diffusion of the pair of substitutional Al and a vacancy on Ti sites along the Σ3 (111)[1-10] symmetric tilt grain boundary in rock-salt TiN
functional: RPBE
remark: not checked against measurements
segregation energy referenced to the identical defect in bulk TiN (negative values favor segregation): 0.04 eV